At the transition-state theory on r2SCAN+rVV10 level, the reaction Mo(cht)(CO)3 → Mo(cht)(CO)2* + CO* (Mo(cht)(CO)3 = tricarbonyl(cycloheptatriene)molybdenum) on bare tungsten(110) (1.13 nm² cell, gas at 10 Pa) (remark: this method missed its lab check on sticking probabilities; the adsorbed molecule has a nearly broken bond; with estimated vibrations) shows a log10 of the prefactor of the reaction from the adsorbed state in s⁻¹ (250 °C) of 13.2 and a log10 of the rate constant of the reaction from the adsorbed state in s⁻¹ (250 °C) of 8.4.
According to transition-state theory on r2SCAN+rVV10, the reaction [C2H5O]* + HfCl4 → Cl* + [C2H5O]HfCl3 at a full inhibitor layer of ethanol (bound by EtOH → C2H5O* + ½ H2; 5.7 per nm²) on bare ruthenium(0001) (1.57 nm² cell, gas at 10 Pa) (remark: not checked against measurements; a lower path may exist; from a constrained structure, not a true saddle; the top may be a constrained point on the way into the layer; with estimated vibrations) has a log10 of the prefactor of the reaction from the adsorbed state in s⁻¹ (250 °C) of 12.1 and a log10 of the rate constant of the reaction from the adsorbed state in s⁻¹ (250 °C) of 11.1.
According to transition-state theory on r2SCAN+rVV10, the reaction [C11H19O2]* + MoCl5 → Cl* + [C11H19O2]MoCl4 at a full inhibitor layer of 2,2,6,6-tetramethyl-3,5-heptanedione (enol) (bound by Hthd + NH2* → C11H19O2* + NH3; 1.7 per nm²) on a-Si3N4 with 4.3 NH2/nm² and 4.3 NH/nm² (1.16 nm² cell, gas at 10 Pa) (remark: not checked against measurements; a structure isn't fully relaxed; from a constrained structure, not a true saddle; its edge-sharing tetrahedra may be unusually reactive; its electronic state is in doubt; one patch of a glass that a learned potential made; the slab has a lower form; with estimated vibrations) has a log10 of the prefactor of the reaction from the adsorbed state in s⁻¹ (400 °C) of 10.5 and a log10 of the rate constant of the reaction from the adsorbed state in s⁻¹ (400 °C) of -28.2.